Computed values

CuAl in P21/m, (010) face, 8.0-Å-thick slab
functional: MS-PBEl
work function Φ: 4.5 eV

GaZnBa in P63/mmc, (11-20) face, 8.7-Å-thick slab
functional: GGA-PBEsol
work function Φ: 3.0 eV

Ti2RuSi2, (100) film, about 9 Å thick (on the ordered crystal's own axes), with Ta for the outermost Ti
functional: HSE
work function Φ: 4.4 eV

Cu2AgNi in R3m, (11-20) face, 3.9-Å-thick slab
functional: GGA-PBEsol
work function Φ: 4.5 eV

Ag6Au2Sb in Immm, (010) face, 4.3-Å-thick slab
functional: r²SCAN
remark: doubtful
work function Φ: 4.1 eV

Pd6BBi2 in Fm-3m, (111) face, 4.8-Å-thick slab
functional: GGA-PBEsol
work function Φ: 4.7 eV

NiBaSi in P4/nmm, (100) face, 6.0-Å-thick slab
functional: r²SCAN
work function Φ: 2.6 eV

CrRh3 in P63/mmc, (0001) surface, 6.3 Å film
functional: GGA-PBEsol
work function Φ: 5.3 eV

Ag2Cu3, (101) film, about 8 Å thick, with In for the outermost Ag
functional: HSE
remark: doubtful
work function Φ: 4.1 eV

Ta4Nb3 in R-3m, (0001) surface, 19.8 Å film
functional: r2SCAN+SOC
work function Φ: 4.0 eV

Sn6Fe4Mg in I-42m, (100) face, 9.8-Å-thick slab
functional: BEEF-vdW
work function Φ: 4.4 eV

MgCu4P2 in P42/mnm, (001) surface, 7.4 Å film
functional: HSEsol
remark: doubtful
work function Φ: 5.5 eV

VZrHf2N4 in R3m, (11-20) face, 7.9-Å-thick slab
functional: HSE
work function Φ: 3.3 eV

PdZn3 in Pm-3m, (111) surface, 4.4 Å film
functional: DFT-LDA
work function Φ: 4.7 eV

TiSi in Cmmm, (100) face, 16.2-Å-thick slab
functional: r2SCAN+rVV10
work function Φ: 3.9 eV

CaLaPd4Ga2 in P-6m2, (11-20) surface, 6.5 Å film
functional: GGA-PBEsol
work function Φ: 3.6 eV